First-principles data

SrCsI3 (space group Cmcm) was studied in r²SCAN+rVV10, where its formation energy equals -1.91 eV atom⁻¹.
Within DFT-r2SCAN, AlPd5Sc2 (space group Pbam) is found to have a formation energy of -0.93 eV atom⁻¹.
SnInSc4N2 (space group P-6m2) was studied in DFT-r2SCAN, where its formation energy equals -1.37 eV atom⁻¹.
NaBrO2 (space group P21/c) was studied in DFT-r2SCAN, where its formation energy equals -0.59 eV atom⁻¹.
Within DFT-r2SCAN, Ir3FeZr8 (space group C222) is found to have a formation energy of -0.55 eV atom⁻¹.
Within r²SCAN+rVV10, ZrDy2Tl2Se6 (space group C2/m) is found to have a formation energy of -1.58 eV atom⁻¹.
PaCrYO6 (space group P312) was studied in DFT-r2SCAN, where its formation energy equals -3.17 eV atom⁻¹.
Li2Mn3SnO8 (space group Cmc21) was studied in r²SCAN+U, where its formation energy equals -2.07 eV atom⁻¹.
Within DFT-r2SCAN, Ni2Pt5Ge (space group Pbam) is found to have a formation energy of -0.21 eV atom⁻¹.
Within DFT-r2SCAN, GaZnY (space group P63mc) is found to have a formation energy of -0.68 eV atom⁻¹.
Within DFT-r2SCAN, ordered Sr0.25Ca0.75Pd (space group P4/mmm) is found to have a formation energy of -0.62 eV atom⁻¹.
Within r²SCAN+rVV10, Bi2BaSb (space group P4/mmm) is found to have a formation energy of -0.55 eV atom⁻¹.
UPbLi2O6 (space group R3) was studied in DFT-r2SCAN, where its formation energy equals -2.29 eV atom⁻¹.
Pb2ZrTiO6 (space group Cc) was studied in DFT-r2SCAN, where its formation energy equals -2.61 eV atom⁻¹.
Al8Zr3Y (space group R3m) was studied in DFT-r2SCAN, where its formation energy equals -0.58 eV atom⁻¹.
Pd4SrSi (space group Pmma) was studied in DFT-r2SCAN, where its formation energy equals -0.60 eV atom⁻¹.
AlPtO2 (space group R-3m) was studied in DFT-r2SCAN, where its formation energy equals -2.20 eV atom⁻¹.
In5KSe8 (space group C2/m) was studied in r²SCAN+rVV10, where its formation energy equals -0.81 eV atom⁻¹.
BiSnZr (space group P4/nmm) was studied in r²SCAN+rVV10, where its formation energy equals -0.45 eV atom⁻¹.
PdHgBi2O6 (space group R3) was studied in DFT-r2SCAN, where its formation energy equals -0.81 eV atom⁻¹.
Within r²SCAN+U, Mo4O24P5 (space group Cc) is found to have a formation energy of -2.19 eV atom⁻¹.
Zn4CuLa5 (space group P4/mmm) was studied in DFT-r2SCAN, where its formation energy equals -0.28 eV atom⁻¹.
Within r²SCAN+rVV10, MgIn2Po4 (space group I-42m) is found to have a formation energy of -0.41 eV atom⁻¹.
U2MgCs2Te6 (space group C2/m) was studied in r²SCAN+rVV10, where its formation energy equals -1.12 eV atom⁻¹.
LuO(OH) (space group P21/m) was studied in DFT-r2SCAN, where its formation energy equals -2.84 eV atom⁻¹.
CuMgP2O7 (space group P21/c) was studied in DFT-r2SCAN, where its formation energy equals -2.30 eV atom⁻¹.
In3SbSe2 (space group I4/mmm) was studied in r²SCAN+rVV10, where its formation energy equals -0.44 eV atom⁻¹.
Within r²SCAN+rVV10, C8H17N3O4S2 (space group P21) is found to have a formation energy of -0.32 eV atom⁻¹.
CoNi4MgO8 (space group P-1) was studied in r²SCAN+U, where its formation energy equals -1.35 eV atom⁻¹.
RhPdZn6 (space group P4/mmm) was studied in DFT-r2SCAN, where its formation energy equals -0.35 eV atom⁻¹.
Within DFT-r2SCAN, InAu4Pd5 (space group P4/mmm) is found to have a formation energy of -0.24 eV atom⁻¹.
MgSnAs2O8 (space group C2/m) was studied in DFT-r2SCAN, where its formation energy equals -1.76 eV atom⁻¹.